Computed values

cubic yttrium(III) oxide, silicon–fluorine defect pair (Si<sub>Y</sub>–F<sub>O</sub>), charge -2, C1 symmetry, local vibrational mode: the highest of 2 found about its light atoms, mainly a stretch of O-Si by RPBE at r2SCAN's lattice (remark: its lab check passed, but had no case like this; the structure may be metastable in r2SCAN) -> harmonic vibrational frequency 651 cm^-1
N on O's site in amorphous In-Ga oxide (In:Ga = 1:5), at an O site originally bonded to Ga at 1.84 Å, Ga at 1.85 Å, Ga at 2.14 Å, Fermi level at the conduction band minimum, against ½N2 and ½O2 by HISS (remark: a learned potential made the glass; not checked against measurements, and a related check on crystals missed; a single hole may be bound too weakly; one site in one model) -> E<sub>form</sub>, charge state 0 4.48 eV
aluminium nitride, aluminum-site nickel, charge +1, spin 1, about C3v symmetry, nucleus: Al with 4 N at 1.89 Å, 5.03 Å from the atom with the most spin by hybrid DFT (HSE06) (remark: may be spin-contaminated; the isotropic part lacks core polarization) -> ²⁷Al Fermi contact coupling A<sub>iso</sub> -1.55 MHz, b(²⁷Al) = (A<sub>∥</sub> − A<sub>iso</sub>)/2 0.04 MHz
(001)-(2×1) surface of Ge, clean away from the reaction site, reaction PCl2* → PCl* + Cl* (decomposition of an adsorbed fragment; the group's Cl moves to a surface Ge atom that is two bonds from its site, and its P atom bonds to a surface Ge atom that is bonded to its site) at neighbouring atoms of two dimers in one row (Ge-PCl2 and Ge-Cl), surface cell area 2.56 nm² by HSE06-D3(BJ)//r2SCAN+rVV10 (remark: not checked against measurements) -> energy change of the reaction -0.43 eV
α-cristobalite SiO<sub>2</sub>(101) slab bearing 4.9 single silanols (≡Si-OH) per square nanometer of surface, band of the Si-O stretch of O bonded to Hf and Si (mixed with the Hf-O stretch of O bonded to Hf and Si; one mode per cell) at the reacting site after the step O-HfCl3* + H2S → O-HfCl2(SH)* + HCl (earlier: HfCl4 binds at O-H and loses Cl as HCl), 1.6 nm² supercell by r2SCAN+rVV10 (remark: not checked against measurements; the product may have lower forms) -> I<sub>IR</sub> per cell (E ⊥ surface) 300 km/mol
GaSe-supported HfSSe layer (Se-Hf-S bottom to top) in AbbA CaB registry, stacking order: bottom → top, anions: uppercase, in-plane lattices: strained to match by DFT-LDA (remark: not checked against measurements) -> valence band edge referenced to the upper vacuum level -5.782 eV, E<sub>CBM</sub> w.r.t. the vacuum above the top surface -5.231 eV
sapphire (aluminium oxide), lanthanum–lanthanum defect pair (La<sub>Al</sub>–La<sub>Al</sub>), charge +1, spin 1/2, about C1 symmetry, nucleus: La with 10 O at 2.15 to 3.01 Å, part of the defect, 4.11 Å from the atom with the most spin by DD-PBE0 on HSE06 geometries -> spin-up minus spin-down electron count in the atom's Voronoi cell 0.027 electrons
EtCOOH adsorbed on Si(111), with one H on each top Si atom, coverage 0.87 per nm², intact by r2SCAN+rVV10 -> shortest nonbonded H···H distance between adsorbate and surface 1.97 angstrom
a shorted capacitor of polar (Pca21) Hf0.5Zr0.5O2 (001) between Mo(110) electrodes, 8 cation planes thick, ordered alloy, bcc Mo strained to fit the film, abrupt single-domain model, polarization counted from cubic fluorite, with Sr in place of all the outermost cations and 1 O removed for each outermost cation at its top interface by r2SCAN+rVV10 (remark: not checked against measurements; such voltages were far off in lab checks, mostly with the wrong sign) -> built-in voltage V<sub>bi</sub> (top minus bottom electron barrier, D = 0) 0.68 V
wet chemical oxidation of the Si-Ge bond in SiGe (cluster model Si(OH)<sub>3</sub>-Ge(GeH<sub>3</sub>)<sub>3</sub>) by HO<sub>2</sub>⁻ in water, stepwise oxidation mechanism, 3 additional explicit waters, etchant concentration 1 mol/L by ωB97M-V/SMD//B3LYP-D4 (remark: this method missed its lab check; a structure keeps a stray imaginary mode) -> ΔE<sub>elec</sub> of the reactant complex vs. separated reactants -87.7 kJ mol⁻¹
gas-phase reaction HfF<sub>4</sub> + CH<sub>3</sub>CH<sub>2</sub>OH → Hf(CH<sub>3</sub>CH<sub>2</sub>O)F<sub>3</sub> + HF by r2SCAN-D4//ωB97X-D3(BJ) (remark: the same calculation in ωB97M-V missed its lab check on transition metals' reaction enthalpies) -> ΔH<sub>r</sub>(T = 298 K) 32.5 kJ mol⁻¹
gaseous MoO2F2, name: difluorodioxomolybdenum by binary-encounter-Bethe (BEB) theory on G0W0 levels//ωB97X-D3(BJ) (remark: not checked against measurements) -> electron-impact total ionization cross section (TICS) at 15 eV 0.242 Å², electron-impact total ionization cross section (TICS) at 20 eV 1.73 Å², electron-impact total ionization cross section (TICS) at 30 eV 4.49 Å², electron-impact total ionization cross section (TICS) at 50 eV 7.37 Å², electron-impact total ionization cross section (TICS) at 70 eV 8.58 Å², electron-impact total ionization cross section (TICS) at 100 eV 9.09 Å²
gallium(III) arsenide, gallium-site silver, defect charge of -2 by DFT (r2SCAN) -> As Bader charge (mean of 4 atoms, 2.5 Å from defect centre) -0.59 e, Ga Bader charge (mean of 11 atoms, 4.0 Å from defect centre) 0.66 e
attack of H<sub>3</sub>PO<sub>4</sub> on SiF<sub>3</sub>-OAl(OH)<sub>2</sub>(H<sub>2</sub>O) (a cluster representing aluminum silicate) that breaks the Si–O bond in water, extra explicit waters: 3, etchant: 1 M, mechanism: associative by ωB97M-V/SMD//B3LYP-D4 (remark: this method missed its lab check; includes the metal's uptake of water; the metal may hold too few waters; forms with a further bridge, which can be much lower, were left out) -> ΔG(separated reactants → adduct IM3) at 25 °C -25.0 kJ mol⁻¹, free energy of the H-transfer transition state TS4 relative to the isolated reactants at 25 °C 1.3 kJ mol⁻¹, ΔG(INT4) vs. separated reactants (adduct, 25 °C) -25.8 kJ mol⁻¹, G<sub>rel</sub>(TS5), separated-reactant reference, Si–O cleavage and H transfer, 25 °C 8.9 kJ mol⁻¹, free energy of the product complex with respect to the isolated reactants at 25 °C -18.6 kJ mol⁻¹
GaSb (F-43m), interstitial Be at the Sb core of the 30° Shockley partial, Burgers vector 1/6⟨112⟩, line along ⟨110⟩, glide plane (111), core structure: glide set, with its core atoms paired along the line, one defect per 17.3 Å of line by HSE06 on r2SCAN geometries (remark: not checked against measurements; an electronic state is unsure) -> most stable charge state at the dislocation core with the Fermi level at mid-gap 0.00 e, equilibrium charge state q in the bulk for E<sub>F</sub> = E<sub>VBM</sub> + E<sub>g</sub>/2 0.00 e, (0/-2) transition level above the bulk valence band maximum for the defect at the dislocation core 0.59 eV
layered hexagonal (held flat) ZnO with Mn on 16.7% of the cation sites, stress-free, one quasi-random Zn40Mn8O48 cell by DFT (r2SCAN) (remark: not checked against measurements; a structure has almost no gap, so the k-mesh may be too coarse; sensitive to the k-mesh or electronic state) -> relative energy (wurtzite phase = 0) 100.4 meV per formula unit